Simulation summary

[DFT (r2SCAN)] Zn2As2O7 in C2/m: m_e* = 0.32 m₀
[DFT (r2SCAN)] Cu2SiSe3 in Cc: m_e* = 0.15 m₀
[r²SCAN+D4] NbS2BrCl in Cm: m_e* = 1.20 m₀
[r²SCAN+rVV10] InGaS3 in Ama2: m_e* = 0.34 m₀
[r²SCAN+rVV10] Cd2SnSe4 in I-4: m_e* = 0.15 m₀
[DFT (r2SCAN)] CdSrSi2O6 in C2/c: m_e* = 0.43 m₀
[DFT-PBE] Tl2CuTaSe4 in Fddd: m_e* = 1.08 m₀
[DFT (r2SCAN)] wolframite-type WMgO4 in P2/c: m_e* = 3.01 m₀